Calculated properties

crystal & space group & method & Voigt–Reuss–Hill shear modulus [GPa] & modulus of elasticity (Hill average) [GPa] & single-crystal elastic constant C11 [GPa] & single-crystal elastic constant C12 [GPa] & single-crystal elastic constant C13 [GPa] & single-crystal elastic constant C33 [GPa] \\
\hline
LaScAs & P4/nmm & MACE-MPA-0 (machine-learned potential) & 33.38 & 84.06 & 102.0 & 56.98 & 28.30 & 96.78 \\